TmNiGe2 (space group Cmcm), (001) surface, ending in TmNiGe2 over TmNiGe2 by r²SCAN => specific surface energy 1.04 J m-2
Sc5Sn3 (space group P63/mcm), (0001)-oriented surface, terminated by half a layer of Sc over Sc3Sn3 by r²SCAN => specific surface energy 1.16 J m-2
SbSe2 (space group C2/m), (010)-oriented surface, terminated by SbSe2 over SbSe2 by r2SCAN+rVV10 => specific surface energy 0.41 J m-2
orthorhombic CaVO3 (space group Pnma), (100) surface, ending in 2 O over Ca by r²SCAN => specific surface energy 1.05 J m-2